Formula & System & Functional & Remark & Energy per unit area to cleave the CoAl just behind its interfacial layer [J m-2] \\
\hline
the coincidence interface of CoAl(110) with Si-terminated 3C-SiC(111) & matched at 8:11 surface cells, rotated by 12.4°, SiC strained by 3.1% and -3.3% & DFT-r2SCAN & not checked against measurements; an idealized interface; the interface was relaxed in a higher electronic state; its electronic or magnetic state is unsure & 3.91 \\